DFT results

With HSE06, we obtain for Hf substituting for Ca in Ca2Pt7GaSi3 (I-4m2) (1 in 4) a N(E) within ~0.4 eV of EF of 0.232 states/eV per atom. Calculations on the (010) surface of InGaAl3Sb5 (Imm2) (4.4 Å film) with PBEsol yield a theoretical minimum direct band gap of 1.030 eV.